{"compound": "zinc-blende AlP", "space_group": "F-43m", "system": "Pd at an interstitial site, chemical potentials referenced to the elemental phases", "method": "r²SCAN with HSE06 band edges", "remark": "a lower state may be missing; not checked against measurements", "formation energy ΔE_f with the Fermi level at the center of the bandgap [eV]": 0.79, "ground-state defect charge for E_F − E_V = E_g/2 [e]": 0.00}
{"compound": "orthorhombic N5Ta3", "system": "Gd at the Ta position, Wyckoff 4c, CN = 6 (N), d_avg = 2.08 Å, μ_i = μ_i(elemental phase)", "method": "r²SCAN with HSE06 band edges", "remark": "a lower state may be missing; the guest's 4f shell is frozen; not checked against measurements", "formation energy ΔE_f with the Fermi level at the center of the bandgap [eV]": 1.61, "ground-state defect charge for E_F − E_V = E_g/2 [e]": -2}